{"formula": "a free-standing (111) film of 6 cation layers cut from polar orthorhombic (Pca21) ZrO2", "case": "polar axis c, 1×2 cell, with 2 × (OH⁻ added on the positive face and H⁺ added on the negative face), doped with 2 Al for Zr and 1 O vacancy per 92 Å² cell, dopants in the outermost cation layer at the polarization's negative face", "xc": "LDA on r2SCAN+rVV10 geometries", "remark": "not checked against measurements; includes a lasting rearrangement of the host", "reaction energy for Al doping from corundum with monoclinic ZrO2 as the by-product [eV per Al]": 0.612}